At the PBE0-D3(BJ)/SMD//B3LYP-D4 level, the aqueous cleavage of the Ge-Si bond of Ge(OH)-Si at a corner of a ten-atom cage cut from silicon and capped with H, as on a (111) face, with Si elsewhere (a cluster model of SiGe) by HF (3 further explicit waters, etchant at 1 mol/L, direct path with no adduct) (remark: this method missed its lab check; the change with temperature is unreliable; ωB97M-V's barriers for Ge and SiGe are far above those from measured etch rates) shows a log10 of the per-bond transition state theory rate in s⁻¹ at 80 °C in 1 M etchant of -11.4.

According to DLPNO-CCSD(T)/CBS//B3LYP-D4 plus ωB97M-V/SMD solvation, the wet-etch reaction in which liquid water breaks the Si-Si bond of silicon modeled as a Si(SiH3)(OH)2-SiH3 cluster (1 extra explicit H2O, pure water, associative mechanism) (remark: this method missed its lab check; the change with temperature is unreliable) has a per-bond log10 TST rate (rate in s⁻¹) in water alone at T = 80 °C of -7.0 and a per-bond log10 TST rate (rate in s⁻¹) in water alone at T = 160 °C of -4.6.

According to PBE0-D3(BJ)/SMD//B3LYP-D4, the reaction of H2F3⁻ with Si(OH)2-O in the Si(OH)2O(SiH2O)4 ring (cluster model of SiO2) in aqueous solution, breaking the Si-O bond (3 additional explicit water molecules, 1 M etchant, associative mechanism) (remark: this method missed its lab check; the change with temperature is unreliable) has a log10 of the per-bond transition state theory rate in s⁻¹ at 80 °C in 1 M etchant of 4.6.

According to DLPNO-CCSD(T)/CBS//B3LYP-D4 plus ωB97M-V/SMD solvation, Ge-H cleavage, GeH2(SiH3)-H cluster for SiGe, acid hydrolysis with H3O⁺, aqueous (with 3 extra water molecules treated explicitly, 1 mol L⁻¹ etchant, direct pathway involving no adduct) (remark: this method missed its lab check; the change with temperature is unreliable; ωB97M-V's barriers for Ge and SiGe are far above those from measured etch rates) has a log10 of the per-bond transition state theory rate in s⁻¹ at 80 °C in 1 M etchant of -11.8 and a log10 of the per-bond transition state theory rate in s⁻¹ at 160 °C in 1 M etchant of -8.8.

At the r²SCAN-D4/SMD//B3LYP-D4 level, Ge–Si bond oxidation in GeH(OH)2-SiH3 (SiGe cluster model) by aqueous H2SO5 (multi-step oxidation pathway, 3 extra explicit waters, 1 mol L⁻¹ pre-associated etchant) (remark: this method missed its lab check; the change with temperature is unreliable; ωB97M-V's barriers for Ge and SiGe are far above those from measured etch rates) shows a log10 of the Eyring rate constant per bond (s⁻¹) at 80 °C and 1 M preassociated etchant of 1.4 and a log10 of the Eyring rate constant per bond (s⁻¹) at 130 °C and 1 M preassociated etchant of 1.6.

At the LC-ωPBE-D3(BJ)/SMD//B3LYP-D4 level, rupture of the Si-N bond of Si(NHSiH3)2(NH2)-NH2 (cluster model of silicon nitride) in aqueous solution by the anion HO2⁻ with its O-O bond kept (3 additional explicit water molecules, 1 M etchant, associative mechanism) (remark: this method missed its lab check; the change with temperature is unreliable; ωB97M-V's Si-N barriers are far below those from measured etch rates) shows a log10 of the per-bond transition state theory rate in s⁻¹ at 80 °C in 1 M etchant of 5.7.

According to DLPNO-CCSD(T)/CBS//B3LYP-D4 plus ωB97M-V/SMD solvation, In(OH)2(H2O)–AsH2 + H3O⁺(aq) (In–As acid hydrolysis, InAs cluster model) (1 M etchant, +3 explicit H2O, hydrolytic cleavage) (remark: this method missed its lab check; the metal has fewer neighbors than in many solids, so may react far more easily than its film; the metal may hold too few waters; ωB97M-V's barriers on metals are below measured ones) has a log10 of the per-bond transition state theory rate in s⁻¹ at 25 °C in 1 M etchant of -5.9.

According to r²SCAN-D4/SMD//B3LYP-D4, silicon–carbon bond scission by the HF2⁻ ion in water for SiC or SiCO modeled as the cluster SiF3-CH2Si(OH)3 (3 additional explicit water molecules, 1 M etchant, associative mechanism) (remark: this method missed its lab check; the change with temperature is unreliable) has a log10 of the per-bond transition state theory rate in s⁻¹ at 80 °C in 1 M etchant of -1.0.